Computed values

r2SCAN predicts that orthorhombic TaPd2 intermetallic (space group Immm) (-2.25% uniaxial strain along [001], other dimensions held) has a DOS near EF (about ±0.2 eV) of 0.546 states/eV per atom, a mean carrier speed at the Fermi energy of 5.459 10⁵ m/s, a strain energy Es of 9.431 meV/atom and a uniaxial stress (tension positive) of -9.079 GPa. HISS predicts that orthorhombic TaNi5 intermetallic (space group Cmmm) (-0.75% biaxial strain in the (001) plane) has a DOS near EF (about ±0.2 eV) of 0.373 states/eV per atom, a strain energy Es of 1.340 meV/atom and an avg. in-plane stress (+ = tension) of -2.506 GPa. LDA (VWN) gives trigonal ReVS3Se (space group P3m1) a DOS near EF (about ±0.2 eV) of 0.887 states/eV per atom. PBEsol predicts that tetragonal magnesium lanthanum platinum germanide (MgLaPtGe2) (space group I-4m2) has a DOS near EF (about ±0.2 eV) of 0.250 states/eV per atom, a G_VRH of 57.77 GPa, a VRH Young's modulus of 145.8 GPa, an elastic tensor component C11 of 165.7 GPa, an elastic tensor component C12 of 64.24 GPa and an elastic tensor component C13 of 71.26 GPa. r2SCAN predicts that cubic vanadium iron silicide (VFe2Si) (space group Fm-3m) (at 7.5 GPa) has a DOS near EF (about ±0.2 eV) of 0.788 states/eV per atom, a mean carrier speed at the Fermi energy of 1.686 10⁵ m/s, a spin polarisation of the electronic states near the Fermi level of 88.48 % and a max. atomic spin moment ms of 0.643 Bohr magnetons. LDA predicts that Ta3Mo (space group Immm) has a DOS near EF (about ±0.2 eV) of 0.946 states/eV per atom and a mean carrier speed at the Fermi energy of 4.675 10⁵ m/s. HSE06 predicts that orthorhombic Mo2RhCo intermetallic (space group Pmmm) has a DOS near EF (about ±0.2 eV) of 0.402 states/eV per atom and a mean carrier speed at the Fermi energy of 6.979 10⁵ m/s. vdW-DF3-opt1 predicts that orthorhombic tin germanide (SnGe2) (space group Imm2) has a DOS near EF (about ±0.2 eV) of 0.043 states/eV per atom. PBEsol predicts that cubic PtIn2 intermetallic (space group Fm-3m) (+2.25% uniaxial strain along [110]) has a DOS near EF (about ±0.2 eV) of 0.380 states/eV per atom, a mean carrier speed at the Fermi energy of 11.25 10⁵ m/s, a strain energy Es of 3.327 meV/atom and a uniaxial stress (tension positive) of 2.139 GPa. PBEsol+SOC gives tetragonal VNb2W3 intermetallic (space group P4/mmm) a DOS near EF (about ±0.2 eV) of 0.706 states/eV per atom. vdW-DF-cx gives trigonal PtSeTe (space group P-3m1) (-0.75% uniaxial strain along [1-100]) a DOS near EF (about ±0.2 eV) of 0.407 states/eV per atom. AM05 gives Sc2SnSe (space group R-3m) (on the lattice of Sc2GeSe) a DOS near EF (about ±0.2 eV) of 0.456 states/eV per atom and a mean carrier speed at the Fermi energy of 3.716 10⁵ m/s. r2SCAN predicts that cubic vanadium germanide (V7Ge) (space group Pm-3) has a DOS near EF (about ±0.2 eV) of 0.873 states/eV per atom, a G_VRH of 92.40 GPa, a VRH Young's modulus of 239.2 GPa, an elastic tensor component C11 of 316.0 GPa, an elastic tensor component C12 of 132.6 GPa and an elastic tensor component C44 of 92.87 GPa. HSE06 predicts that Be5Ti (space group P6/mmm) has a DOS near EF (about ±0.2 eV) of 0.167 states/eV per atom. HSE06 predicts that Hf2Au3Zn (space group P4mm) has a DOS near EF (about ±0.2 eV) of 0.619 states/eV per atom. HSE06 gives hexagonal strontium nickel copper silicide (SrNiCuSi) (space group P6_3mc) a DOS near EF (about ±0.2 eV) of 0.316 states/eV per atom. PBEsol predicts that cubic TiNbMo4 intermetallic (space group F-43m) has a DOS near EF (about ±0.2 eV) of 0.844 states/eV per atom, a G_VRH of 60.14 GPa, a VRH Young's modulus of 165.6 GPa, an elastic tensor component C11 of 287.7 GPa, an elastic tensor component C12 of 191.6 GPa and an elastic tensor component C44 of 69.87 GPa. PBEsol gives monoclinic Cd2Pb2AsP2Sb (space group C2) a DOS near EF (about ±0.2 eV) of 0.070 states/eV per atom. WC gives cubic MnCoNiZn intermetallic (space group F-43m) a DOS near EF (about ±0.2 eV) of 0.499 states/eV per atom, a mean carrier speed at the Fermi energy of 2.167 10⁵ m/s, a spin polarisation of the electronic states near the Fermi level of 66.86 % and a max. atomic spin moment ms of 2.753 Bohr magnetons. LDA predicts that L12 TiCo3 (space group Pm-3m) has a DOS near EF (about ±0.2 eV) of 1.303 states/eV per atom, a mean carrier speed at the Fermi energy of 2.467 10⁵ m/s and a max. atomic spin moment ms of 0.000 Bohr magnetons. WC predicts that Ir2Pt (space group I4/mmm) has a DOS near EF (about ±0.2 eV) of 1.224 states/eV per atom and a mean carrier speed at the Fermi energy of 4.822 10⁵ m/s. r2SCAN+rVV10 predicts that rhombohedral titanium aluminum carbide (Ti2AlC) (space group R-3m) (-1.5% biaxial strain in the (11-20) plane) has a DOS near EF (about ±0.2 eV) of 0.320 states/eV per atom, a mean carrier speed at the Fermi energy of 4.382 10⁵ m/s, a strain energy Es of 6.894 meV/atom and an avg. in-plane stress (+ = tension) of -5.412 GPa. HISS gives Sn2AsS (space group R-3m) (-3.6% uniaxial strain along [11-20]) a DOS near EF (about ±0.2 eV) of 0.367 states/eV per atom, a mean carrier speed at the Fermi energy of 8.212 10⁵ m/s and a uniaxial stress (tension positive) of -1.976 GPa. HSE06 gives hexagonal Pt2Cu3Al3 intermetallic (space group P-62m) a DOS near EF (about ±0.2 eV) of 0.221 states/eV per atom.